Cd5Zn2S7 in Cm, neutral S vacancy (site 4 of 7), 28-atom cell, from the pure elements
functional: LDA
remark: doubtful: it includes the strain energy of another functional's geometry
defect formation enthalpy ΔH_f: 3.02 eV

Rh5NiIn6 in P2/m, neutral Rh vacancy (V_Rh) (site 2 of 3), 24-atom cell, from the pure elements
functional: WC
remark: doubtful: it includes the strain energy of another functional's geometry
defect formation enthalpy ΔH_f: 0.80 eV

BaAuAl6 in P4/mmm, neutral Ba-on-Al antisite (Ba_Al) (5-fold site), 32-atom cell, from the pure elements
functional: HSE06
remark: doubtful: it includes the strain energy of another functional's geometry
defect formation enthalpy ΔH_f: 1.76 eV

La3Pt2Cu2Ge4 in Immm, neutral La vacancy (V_La) (14-fold site), 33-atom cell, from the pure elements
functional: r2SCAN
defect formation enthalpy ΔH_f: 4.23 eV